compound; space group; case; functional; remark; result
sapphire (Al2O3); -; complex of a zirconium substitutional on aluminum and a carbon substitutional on oxygen (Zr_Al–C_O), charge 0, spin 1/2, about C1 symmetry, nucleus: Zr with 5 O at 2.00 to 2.18 Å and 1 C at 2.04 Å, part of the defect, 2.04 Å from the atom with the most spin; DFT-HSE06; the isotropic part lacks core polarization; ⁹¹Zr anisotropic hyperfine coupling constant b (A∥ = a + 2b) -24.0 MHz
α-cristobalite SiO2(101) at a hydroxyl coverage of 4.9 nm⁻² (one OH per silanol Si); -; "reaction O-Ti(C5H5)(NMe2)2* + H2O → O-Ti(C5H5)(NMe2)(OH)* + HNMe2 (co-reactant's ligand exchange; following O-H* + TiCp(NMe2)3 → O-Ti(C5H5)(NMe2)2* + HNMe2; the grafted Ti is bonded to one O of the surface), 1.63 nm² supercell"; rev-vdW-DF2//r²SCAN+rVV10; not checked against measurements; "initial-state adsorption energy ΔE_ads (negative if energetically favourable) -0.72 eV; E(separated products) − E(separated reactants) -0.52 eV; energy of reaction with all products still adsorbed, relative to the isolated reactants -0.41 eV; volatile by-product desorption energy -0.11 eV"
ligand exchange between MoF5 and SiH3N(CH3)2 to give Mo(N(CH3)2)F4 and SiH3F in the gas phase; -; -; ωB97M-V//ωB97X-D3(BJ); not checked against measurements; "molar reaction enthalpy ΔrH at T = 298 K -127.5 kJ/mol; ΔG_rxn (100 °C, 1 bar) -117.0 kJ/mol; ΔG_rxn (200 °C, 1 bar) -114.2 kJ/mol; ΔG_rxn (300 °C, 1 bar) -111.5 kJ/mol; ΔG_rxn (400 °C, 1 bar) -108.8 kJ/mol"
SiHCl2–H bond-breaking step SiH2Cl2* → SiHCl2* + H* on Si-terminated CoSi2(111) with 0.7 iPr-dad nm⁻² preadsorbed; -; 1.49 nm² cell, iPr-dad: 1,4-diisopropyl-1,4-diazabutadiene; rev-vdW-DF2; the saddle is mainly another motion than the bond's breaking; "d(Si–H) at the transition state for the bond being cleaved 1.53 Å; magnitude of the TS imaginary frequency with the slab atoms held fixed 61 cm⁻¹; q_ads(TS), net Bader charge -0.08 e; ΔZPE‡ (forward) -0.04 eV"
the reaction AlI3* → AlI2* + I* on Al/Co-terminated CoAl(110) precovered with 14.3 Al per nm²; -; 0.91 nm² cell; RPBE//rev-vdW-DF2; -; "forward activation barrier from the adsorbed reactant 0.06 eV; transition-state energy relative to the gas-phase reactant -1.82 eV; ΔΔE_TS (covered − clean, each vs. gas phase) 0.16 eV"
loss of one Cl atom from adsorbed Si2Cl6 to the surface, forming SiCl2SiCl3* and Cl*, on Si-terminated Mo5Si3(110); -; -; harmonic transition-state theory on rev-vdW-DF2; this method missed its lab check on barriers; "log10 of the forward rate constant in s⁻¹ at 200 °C 9.4; log10 of the forward rate constant in s⁻¹ at 300 °C 9.9; log10 of the forward rate constant in s⁻¹ at 400 °C 10.2; log10 of the backward rate constant in site⁻¹ s⁻¹ at 300 °C and unit coverages -7.4; log10 of the reactive sticking coefficient at 300 °C -2.8"
4H-SiC(0001) with a monolayer of H (one on each outermost Si atom); -; "etch step (*C)SiF3 + HF(g) → *CH + SiF4(g) (HF breaking the last Si-C back bond; once the site has reacted with 2 HF), 0.98 nm² surface cell"; HSE06-D3(BJ)//r²SCAN+rVV10; "not checked against measurements; on the hexagonally stacked one of this polytype's two terraces"; binding energy of the reactant to the surface (negative if bound) -0.21 eV
hexagonal La2O3; -; carbon substitutional on lanthanum (C_La), M_tot = 1 μ_B at q = -2, M_tot = 2 μ_B at q = -3, metastable state at q = -3; DFT-r2SCAN; "it has rearranged away from the named sites; one charge is never the lowest (negative U); the same atoms are lower as another defect; such values missed their lab check"; "E(q = -2, Req of q = -3) − E(q = -2, Req of q = -2) 0.89 eV; Huang–Rhys factor in charge state -2, starting from the geometry of charge state -3 30; effective phonon energy at charge -2, -2/-3 configuration coordinate 23 meV; effective phonon energy at charge -3, -2/-3 configuration coordinate 22 meV"
GaAs; -; tin substitutional on arsenic (Sn_As), charge 0, spin 1/2, about C1 symmetry, nucleus: As with 4 Ga at 2.43 to 2.46 Å, 4.09 Å from the atom with the most spin; DD-PBE0 on HSE06 geometries; "probably depends on the cell's size; sensitive to the k-mesh; the isotropic part lacks core polarization"; "A_iso(⁷⁵As) 2.92 MHz; ⁷⁵As dipolar hyperfine coupling A_dip (A∥ = A_iso + 2A_dip) 10.4 MHz"
SiO2 on the Si3N4 substrate; -; "Si atom (bonded to 1 O at 1.61 Å and 3 N at 1.69 to 1.82 Å; bonded to the added O; 2.3 Å into the amorphous Si3N4 from the interface) at interstitial O (charge -2; 2.6 Å into the amorphous Si3N4 from the interface) in a stack"; PBEsol ΔSCF on HSE06 geometries; "atoms' shifts narrowly missed their lab check; one small model of the interface; the frozen core made Si's shifts 12% too large in test molecules"; "XPS binding-energy shift of Si 2p from the same atom's defect-free value -1.34 eV; initial-state component of the Si 2p CLS vs. the same atom in the defect-free cell -1.64 eV; core-hole screening contribution to the Si 2p shift with respect to the same atom in the absence of the defect 0.30 eV"
MgO; Fm-3m; Hg on Mg's site, charge +2, spin 1, about Oh symmetry, nucleus: Hg with 6 O at 2.15 to 2.16 Å, part of the defect and with the most spin; PBEsol on HSE06 geometries; the isotropic part lacks core polarization; "isotropic ¹⁹⁹Hg hyperfine coupling a -608 MHz; anisotropic ¹⁹⁹Hg hyperfine constant b (A∥ = a + 2b) 0.00 MHz"
GeO2/Ge(001) interface; -; "interstitial H (charge +1; 3.8 Å into the amorphous GeO2 from the interface; nearest its centre are H at 0.0 Å, O at 1.0 Å and O at 1.8 Å) in a stack"; PBEsol on HSE06 geometries; "atoms' shifts narrowly missed their lab check; one small model of the interface"; "initial-state O 1s BE with the defect minus that without it, for one atom 2.8 Å from the defect center 0.78 eV; initial-state O 1s BE with the defect minus that without it, for one atom 3.0 Å from the defect center 0.47 eV; initial-state O 1s BE with the defect minus that without it, for one atom 3.3 Å from the defect center 0.90 eV; initial-state Ge 2p BE with the defect minus that without it, for one atom 3.4 Å from the defect center 0.47 eV; defect-induced O 1s core-level binding energy shift (initial-state approximation, single atom at 3.5 Å from the defect centre, lower-valued of 2 groups there) 0.49 eV; mean defect-induced chemical shift of the oxygen 1s binding energy (initial state, 2 atoms, higher-valued of 2 environments at 3.5 Å from the defect centre) 0.89 eV"